Relaxed structures from a DFT study of these cases:
- the reaction Ru(tmm)(CO)3 → C7H5O3Ru* + H* (by C-H scission; Ru(tmm)(CO)3 = tricarbonyl(trimethylenemethane)ruthenium) at a full inhibitor layer of dichlorodimethylsilane (bound by SiMe2Cl2 → SiC2H5Cl2* + ½ H2; 2.5 per nm²) on bare Ru(0001)
- the reaction Ru(tmm)(CO)3 → Ru(tmm)(CO)2* + CO* (Ru(tmm)(CO)3 = tricarbonyl(trimethylenemethane)ruthenium) at a full inhibitor layer of dichlorodimethylsilane (bound by SiMe2Cl2 → SiC2H5Cl2* + ½ H2; 2.5 per nm²) on bare Ru(0001)
- the reaction Ru(tmm)(CO)3 → Ru(tmm)(CO)2* + CO* (Ru(tmm)(CO)3 = tricarbonyl(trimethylenemethane)ruthenium) at a full inhibitor layer of dichlorodimethylsilane (bound by SiMe2Cl2 → SiC2H5Cl2* + ½ H2; 2.5 per nm²), less one molecule per cell, on bare Ru(0001)

They can include metastable forms and reference structures, such as a clean host or a free molecule. Learned potentials proposed many of the starting structures, and made any amorphous part.

A slab (C6Cl6H15Ru100Si3), relaxed in r2SCAN+rVV10 with the first 50 atoms held:
130
Lattice="13.485 0 0 -6.7425 11.6784 0 0 0 25" pbc="T T F"
Ru 0 1.557 6
Ru 2.697 1.557 6
Ru 5.394 1.557 6
Ru 8.091 1.557 6
Ru 10.788 1.557 6
Ru -1.349 3.893 6
Ru 1.348 3.893 6
Ru 4.045 3.893 6
Ru 6.742 3.893 6
Ru 9.439 3.893 6
Ru -2.697 6.229 6
Ru 0 6.229 6
Ru 2.697 6.229 6
Ru 5.394 6.229 6
Ru 8.091 6.229 6
Ru -4.046 8.564 6
Ru -1.349 8.564 6
Ru 1.348 8.564 6
Ru 4.045 8.564 6
Ru 6.742 8.564 6
Ru -5.394 10.9 6
Ru -2.697 10.9 6
Ru 0 10.9 6
Ru 2.697 10.9 6
Ru 5.394 10.9 6
Ru 1.348 0.779 8.126
Ru 4.045 0.779 8.126
Ru 6.742 0.779 8.126
Ru 9.439 0.779 8.126
Ru 12.136 0.779 8.126
Ru 0 3.114 8.126
Ru 2.697 3.114 8.126
Ru 5.394 3.114 8.126
Ru 8.091 3.114 8.126
Ru 10.788 3.114 8.126
Ru -1.349 5.45 8.126
Ru 1.348 5.45 8.126
Ru 4.045 5.45 8.126
Ru 6.742 5.45 8.126
Ru 9.439 5.45 8.126
Ru -2.697 7.786 8.126
Ru 0 7.786 8.126
Ru 2.697 7.786 8.126
Ru 5.394 7.786 8.126
Ru 8.091 7.786 8.126
Ru -4.046 10.121 8.126
Ru -1.349 10.121 8.126
Ru 1.348 10.121 8.126
Ru 4.045 10.121 8.126
Ru 6.742 10.121 8.126
Ru 2.705 1.565 10.24
Ru 8.108 1.553 10.196
Ru -1.345 3.902 10.245
Ru 4.049 3.903 10.212
Ru 6.745 3.893 10.239
Ru -2.691 6.22 10.243
Ru 5.391 6.231 10.248
Ru 8.102 6.226 10.237
Ru -4.049 8.564 10.248
Ru -1.344 8.565 10.232
Ru 4.039 8.562 10.247
Ru 6.74 8.561 10.2
Ru 2.681 10.91 10.247
Ru -0.006 1.555 10.253
Ru 5.402 1.558 10.253
Ru 10.779 1.557 10.254
Ru 1.363 3.902 10.251
Ru 9.44 3.897 10.271
Ru -0.005 6.233 10.252
Ru 2.7 6.222 10.261
Ru 1.338 8.561 10.252
Ru -5.415 10.896 10.273
Ru -2.699 10.913 10.262
Ru -0.005 10.906 10.299
Ru 5.415 10.902 10.299
Ru 4.077 0.816 12.313
Ru 0.011 3.145 12.303
Ru 2.684 3.071 12.332
Ru 5.346 3.128 12.276
Ru 8.099 3.151 12.333
Ru 10.804 3.164 12.288
Ru 4.073 5.436 12.319
Ru 6.766 5.413 12.263
Ru -1.39 5.452 12.288
Ru 1.317 5.495 12.329
Ru 9.454 5.451 12.292
Ru -2.696 7.769 12.286
Ru 0.001 7.795 12.287
Ru 2.708 7.832 12.317
Ru 5.404 7.788 12.264
Ru 8.082 7.758 12.287
Ru -4.037 10.112 12.306
Ru 1.34 10.093 12.311
Ru 4.004 10.142 12.285
Ru 6.754 0.827 12.44
Ru 9.477 0.774 12.357
Ru 12.077 0.793 12.368
Ru 1.355 0.862 12.422
Ru -1.389 10.126 12.487
Ru 6.723 10.085 12.478
C 8.183 1.569 13.755
C 1.464 2.393 13.848
H 8.071 2.729 14.085
H 0.441 2.888 14.132
Cl 6.726 8.325 14.26
Cl -2.789 9.15 14.273
Si -6.313 11.542 14.267
Si -0.83 11.557 14.336
C 2.893 8.334 14.414
H 8.444 1.178 14.744
H 3.834 8.835 14.687
H 1.93 2.371 14.84
H 2.074 8.975 14.763
Cl 12.052 0.867 14.934
Cl 4.307 5.444 14.876
Cl 1.022 5.753 14.879
H 3.745 0.949 14.955
Si 2.781 6.803 15.38
C 4.63 0.604 15.502
H -4.748 10.461 15.835
Cl 0.461 10.657 15.77
C -5.627 11.096 15.945
H 5.071 1.468 16.009
H -2.421 11.552 16.253
H 1.394 0.326 16.484
H 7.104 10.566 16.529
C 2.785 6.89 17.229
H 3.728 7.316 17.577
H 1.973 7.54 17.563
H 2.657 5.906 17.681

A slab (C13Cl6H21O3Ru101Si3), relaxed in r2SCAN+rVV10 with the first 50 atoms held:
147
Lattice="13.485 0 0 -6.7425 11.6784 0 0 0 25" pbc="T T F"
Ru 0 1.557 6
Ru 2.697 1.557 6
Ru 5.394 1.557 6
Ru 8.091 1.557 6
Ru 10.788 1.557 6
Ru -1.349 3.893 6
Ru 1.348 3.893 6
Ru 4.045 3.893 6
Ru 6.742 3.893 6
Ru 9.439 3.893 6
Ru -2.697 6.229 6
Ru 0 6.229 6
Ru 2.697 6.229 6
Ru 5.394 6.229 6
Ru 8.091 6.229 6
Ru -4.046 8.564 6
Ru -1.349 8.564 6
Ru 1.348 8.564 6
Ru 4.045 8.564 6
Ru 6.742 8.564 6
Ru -5.394 10.9 6
Ru -2.697 10.9 6
Ru 0 10.9 6
Ru 2.697 10.9 6
Ru 5.394 10.9 6
Ru 1.348 0.779 8.126
Ru 4.045 0.779 8.126
Ru 6.742 0.779 8.126
Ru 9.439 0.779 8.126
Ru 12.136 0.779 8.126
Ru 0 3.114 8.126
Ru 2.697 3.114 8.126
Ru 5.394 3.114 8.126
Ru 8.091 3.114 8.126
Ru 10.788 3.114 8.126
Ru -1.349 5.45 8.126
Ru 1.348 5.45 8.126
Ru 4.045 5.45 8.126
Ru 6.742 5.45 8.126
Ru 9.439 5.45 8.126
Ru -2.697 7.786 8.126
Ru 0 7.786 8.126
Ru 2.697 7.786 8.126
Ru 5.394 7.786 8.126
Ru 8.091 7.786 8.126
Ru -4.046 10.121 8.126
Ru -1.349 10.121 8.126
Ru 1.348 10.121 8.126
Ru 4.045 10.121 8.126
Ru 6.742 10.121 8.126
Ru 8.1 1.549 10.206
Ru 10.783 1.554 10.25
Ru -1.36 3.893 10.229
Ru 1.356 3.903 10.239
Ru 6.741 3.891 10.247
Ru -2.698 6.235 10.2
Ru -0.003 6.227 10.245
Ru 8.1 6.233 10.242
Ru -4.052 8.542 10.246
Ru -5.402 10.904 10.242
Ru -2.692 10.915 10.235
Ru 2.691 10.897 10.227
Ru 0.003 1.544 10.252
Ru 2.697 1.542 10.269
Ru 5.404 1.55 10.267
Ru 4.05 3.889 10.262
Ru 9.447 3.915 10.265
Ru 2.708 6.229 10.27
Ru 5.392 6.231 10.282
Ru -1.36 8.548 10.28
Ru 1.356 8.555 10.254
Ru 4.05 8.557 10.253
Ru 6.747 8.57 10.261
Ru 0.011 10.927 10.279
Ru 5.401 10.899 10.262
Ru 1.311 0.835 12.337
Ru 9.464 0.755 12.323
Ru 12.089 0.769 12.344
Ru 0.003 3.093 12.261
Ru 2.705 3.093 12.278
Ru 5.395 3.136 12.291
Ru 8.103 3.112 12.309
Ru 10.804 3.123 12.277
Ru -1.341 5.397 12.34
Ru 4.063 5.428 12.336
Ru 6.743 5.436 12.286
Ru 1.342 5.461 12.309
Ru 0.008 7.818 12.289
Ru 2.685 7.832 12.328
Ru 5.422 7.816 12.333
Ru 8.076 7.792 12.287
Ru -4.069 10.102 12.283
Ru -1.323 10.112 12.299
Ru 1.335 10.1 12.291
Ru 6.771 10.134 12.287
Ru 4.031 10.153 12.268
Ru 4.044 0.798 12.35
Ru -2.699 7.9 12.391
Ru 6.758 0.805 12.539
Ru 9.42 5.467 12.53
C 8.286 1.499 13.809
C 1.143 2.153 14.082
H 8.217 2.639 14.096
C -0.465 5.718 14.092
C -2.697 9.253 14.076
H 0.348 2.976 14.194
C 8.66 5.269 14.217
H -3.607 9.911 14.231
H -1.813 9.953 14.217
C 2.421 8.167 14.448
H 2.067 2.647 14.457
O 0.668 5.546 14.52
Ru -2.3 6.301 14.594
Si 6.124 1.003 14.743
H 2.486 9.231 14.728
H 8.633 1.107 14.775
H 1.451 7.795 14.794
Cl 3.933 0.762 14.876
Cl 11.888 0.95 14.927
Cl 3.87 5.268 14.869
Cl 5.582 8.07 14.884
O 8.075 5.11 15.218
H 8.76 7.817 15.245
C -2.631 8.339 15.249
H 5.963 3.409 15.336
Si 3.693 7.298 15.404
H -0.478 8.345 15.371
Si 0.438 1.128 15.457
C -3.763 7.645 15.719
C -1.378 7.89 15.769
Cl -5.702 10.857 15.752
C 6.237 2.494 15.867
C -2.351 5.077 15.993
Cl 0.004 11.111 16.029
H 7.248 2.628 16.254
H 5.558 2.358 16.711
H -3.792 7.29 16.741
O -2.364 4.281 16.83
H -1.323 7.606 16.813
H 0.099 2.973 17.029
C 0.513 1.966 17.102
C 3.625 7.298 17.253
H 1.556 2.037 17.421
H 2.696 6.826 17.582
H 3.637 8.325 17.624
H 4.467 6.756 17.687
H -0.042 1.411 17.86
